Computed values

r²SCAN+rVV10 predicts that the band of the Si-O stretch of OH bonded to Si (mixed with the motion of the slab's own bonds; one mode per cell) on silicon (111) surface terminated with one OH group per outermost atom (cell area 1.2 nm²) (remark: an idealized termination) has a harmonic wavenumber of 858 cm-1 and a harmonic wavenumber with D in place of H of 855 cm-1.
r²SCAN+rVV10 predicts that the band of the rock of CH3 bonded to N (the 2nd highest in wavenumber of 3 such; one mode per cell) at the reacting site after the step O-H* + SiMe2(NMe2)2 → O-SiMe2(NMe2)* + HNMe2 on hydroxylated monoclinic HfO2(-111) with terminal and bridging OH densities of 2.3 and 2.3 nm⁻² respectively (cell area 1.3 nm²) (remark: such values missed their lab check in r2SCAN+rVV10; the product may have lower forms) has a harmonic wavenumber of 1186 cm-1 and a harmonic wavenumber with D in place of H of 970 cm-1.